TaW4S8Se2 [Cm] by r²SCAN+D3(BJ) => E_form -1.0 eV per atom
MnSbTe [P21/c] by GGA-PBEsol => total magnetic moment per atom 0.5 μB/atom
Mg4GaSn [P4/mmm] by HSE (remark: doubtful: it includes the strain energy of another functional's geometry) => E_form -0.1 eV per atom
W3Se2S3Te [Cm] by r²SCAN+D3(BJ) => harmonic average of the effective mass of holes over crystal directions 0.816 mₑ, energy of mixing ΔE_mix (reference states: W3Se5Te and W3S5Te, both in space group Cm) -3.076 meV per atom
CoNi2InSb [P-6m2], (11-20) face, 4.1 Å thin film by r²SCAN => ⟨dNN⟩ 2.463 angstrom, height difference between the highest and lowest nuclei in the film 2.554 angstrom, closest atom–atom distance 2.433 angstrom
Ti2Se3 [P21/m], (010) surface, 7.0 Å film by r²SCAN => E_vac − E_VBM 5.0 eV
Cs2ThCl6 [Fm-3m], (111) surface, 12.3 Å film by HSE => calculated smallest direct gap 6.676 eV
PdAu4In [C2/m], (100) face, 8.7 Å thin film by LDA => calculated band gap 0.0 eV
tantalum(IV) telluride, point defect Bi_Ta in a sheet, substituted fraction x = 1/12 by HSE => E_vac − EF 5.1 eV
La4Sb3O4 [C2], neutral O vacancy (site 2 of 3), 33-atom cell by r²SCAN => average DOS within approximately ±0.4 eV of the Fermi level 0.213 states/eV per atom
Sr2CaLaTe4 [P2/m] by r²SCAN+SOC => average DOS within approximately ±0.4 eV of the Fermi level 0.353 states/eV per atom
La6RhSb2 [P31m], point defect Sn_Sb, substituted fraction x = 1/6 by OFR2 (remark: doubtful: it includes the strain energy of another functional's geometry) => substitutional energy 1.0 eV